Compound; Symmetry; System; Functional; Remark; Result
monoclinic PbSnSSe; Cm; -; HSE12; doubtful; "computed max. energy gap near E_F 0.676 eV; computed gap between the highest occupied and lowest unoccupied levels 0.676 eV"
tetragonal BaPdGe₃; I4mm; (100)-oriented surface, film thickness 9.1 Å; optB88-vdW; doubtful: it includes the strain energy of another functional's geometry; surface formation energy 0.78 J/m²
trigonal ZrTi₄NbN₆; P3m1; neutral antisite Zr on the Nb sublattice, vs. pure elements, 48 atoms/cell; DFT (r2SCAN); doubtful: the cells may differ in a second way, such as a distortion that only some of them made, so their differences needn't come from the stated change; E_form -1.47 eV
tetragonal yttrium niobate; I4₁/a; (101)-oriented surface, film thickness 9.3 Å; hybrid DFT (HSE06); -; E_vac − E_CBM 1.20 eV
monoclinic Bi₂Sb₂S₃Te₃; P2/m; isolated sheet, 1L nanosheet; HSE06+D3; -; computed E_g (direct) 0.771 eV
K2Li2ZrTe4; C222; V substituting for Zr, 1 in 4; hybrid DFT (HSE06); -; "total spin moment m_s of the cell 1 Bohr magnetons; largest on-site spin moment 1.385 Bohr magnetons"
Zr2AuAg; I4/mmm; -; PET-MAD-S 1.6 (machine-learned potential); -; "G_H 31.11 GPa; E_VRH 84.98 GPa; elastic stiffness constant C11 131.7 GPa; elastic stiffness constant C12 67.50 GPa; elastic stiffness constant C13 104.9 GPa; elastic stiffness constant C33 188.2 GPa"
RbKScSbTe4; P2/m; -; mBEEF; -; alloy formation enthalpy from the P2/m parent compounds K₂ScSbTe₄ and Rb₂ScSbTe₄ 5.604 meV/atom